{"compound": "Ni2MnAl", "space_group": "P4/mmm", "method": "r²SCAN", "reflectance (450 nm) [%]": 44, "reflectance (550 nm) [%]": 47, "reflectance (633 nm) [%]": 53, "reflectance (650 nm) [%]": 54}
{"compound": "Sc4MgIr2Ga", "space_group": "R-3m", "method": "r²SCAN", "electrons per atom (filled shells, Ga 4p)": 2.7, "band centre from the Fermi level (filled shells, Ga 4p) [eV]": -2.54}
{"compound": "SrMgPd2Zn2", "space_group": "P-3m1", "method": "r²SCAN", "width of hyperbolic range [eV]": 0.17, "mean interband ε2 from 800 to 2500 nm": 24}
{"compound": "Ag2CrF8", "space_group": "P-1", "method": "r²SCAN", "electrons per atom (filled shells, Ag 4d)": 9.4, "band centre from the valence band top (filled shells, Ag 4d) [eV]": -2.43, "electrons per atom (filled shells, Cr 3d)": 3.7, "band centre from the valence band top (filled shells, Cr 3d) [eV]": -3.69, "electrons per atom (filled shells, F 2p)": 5.5, "band centre from the valence band top (filled shells, F 2p) [eV]": -3.59}
{"compound": "C12H10Cl2N2Zn", "space_group": "P-1", "method": "r2SCAN+rVV10", "volume [Å³/atom]": 10.8}
{"compound": "K2RuO4 (potassium ruthenate)", "space_group": "Pnma", "method": "r²SCAN", "hole mass (along b) [m_e]": 38}
{"compound": "Sr2ZnScO5", "space_group": "Cmc2_1", "method": "r²SCAN", "volume [Å³/atom]": 13.3}
{"compound": "Sc7Zr2", "space_group": "P-31m", "method": "r²SCAN", "nearest neighbours (Sc–Sc) [Å]": 3.22, "nearest neighbours (Sc–Zr) [Å]": 3.22}